Calculated properties

DFT (r2SCAN) predicts that AgBe2AlTe4 in I-42m (temperature: 900, carriers: electrons, doping: 19) has an AMSET electron mobility along the second-best axis at 900 K of 30 cm²/(V s), a fraction of electron scattering due to polar phonons in the pure crystal at 900 K of 95 %, a Fröhlich scattering rate for electrons in the pristine material at 900 K of 88.3 per ps, an electron drift mobility μ computed using AMSET at a carrier density of 10¹⁹ cm⁻³ and 900 K of 26 cm²/(V s), an electron conductivity σn at 900 K (10¹⁹ electrons/cm³, AMSET) of 41 S/cm and an AMSET power factor at 900 K and optimal electron doping along the most favourable axis of 38.4 μW/(cm K²).